Calculated properties

When the neutral indium vacancy (V_In) in Ta4InC2As (P-6m2, no. 187) (relative to the pure elements, supercell of 32 atoms) is calculated with r2SCAN+SOC, the formation energy is 2.04 eV.
When the neutral zinc vacancy (V_Zn) (next to 8 Rh, 1 Sb and 5 Zn) in Rh4Zn3Sb (I4/mmm, no. 139) (relative to the pure elements, supercell of 32 atoms) is calculated with r2SCAN+SOC, the formation energy is 2.12 eV.